Formula & Space group & Method & Result \\
\hline
K2Hg3Ge2Se8 & Aea2 & r2SCAN+SOC & valence-band spin splitting Δv 0.00 meV; k-linear spin-splitting coefficient of the valence band 0.26 eV Å; magnitude of the conduction-band spin splitting 0.00 meV; CB spin-splitting coefficient α 0.11 eV Å \\
MgMn4S8 & F-43m & r²SCAN & net spin moment 1.08 μB per atom \\
NaLiTi₃O₇ & Fmmm & r²SCAN & effective electron mass in the a direction 1.1 m_e; me*[010] 1.8 m_e; electron effective mass along the c axis 13 m_e \\
VCoB₂ & Pnma & r²SCAN & unscreened free-carrier plasma energy ħω_p 2.19 eV; minimum Drude plasma frequency over polarization directions 1.76 eV; lowest bulk plasmon energy 23.90 eV; −ε1/ε2 at 633 nm 0.03; solar absorptance of an opaque sample 41 %; visible light transmittance of a 10 nm film 23 % \\
Cs₃SnPS₇ & P1̄ & r2SCAN+rVV10 & energy separation between the two highest valence bands 0.01 eV \\
Sc2S2ICl & Pmm2 & r2SCAN+rVV10 & me*[010] 1.3 m_e; effective electron mass in the a direction 2.3 m_e; electron effective mass along the c axis 2.8 m_e \\
HfZrPt & Fmmm & r²SCAN & net spin moment 0.04 μB per atom \\
HfPd3Zn2 & P-3m1 & r²SCAN & volume-normalised absorption cross-section of a small spherical particle in water over 400–700 nm 23 μm²/μm³; volume-normalised absorption cross-section of a small spherical particle in water over 700–1350 nm 5.2 μm²/μm³ \\
Sr2AmMoO6 & P21/c & r2SCAN+U & E_above_hull 34 meV atom⁻¹; theoretical density 7.05 g/cm^3; SOC-corrected formation energy -2.910 eV/atom \\
ZrPdAu₂ & Pmmn & r²SCAN & Zr 4d electron count per atom (filled states) 3.0; normalized first moment of the occupied Zr 4d projected density of states about EF -3.03 eV; Pd 4d electron count per atom (filled states) 9.3; normalized first moment of the occupied Pd 4d projected density of states about EF -3.19 eV; Au 5d electron count per atom (filled states) 9.6; normalized first moment of the occupied Au 5d projected density of states about EF -5.07 eV \\
Na₃PdGa₃O₈ & R3̄m & r2SCAN shifted to the HSE06 gap & photon energy at which the direct absorption coefficient reaches 1 μm⁻¹ 4.14 eV; theoretical blueshift of the absorption onset from the bandgap 0.61 eV; photon energy at which the direct absorption coefficient reaches 10 μm⁻¹ 4.61 eV; direct optical absorption coefficient α at λ = 589 nm 0.00 per μm; ideal solar cell efficiency for a 0.5 μm thick absorber with direct absorption only 0.0 % \\
Ba2CaReO6 & Fm-3m & r²SCAN & reflectance at 450 nm 17 %; reflectance at 550 nm 13 %; reflectance at 633 nm 12 %; reflectance at 650 nm 11 % \\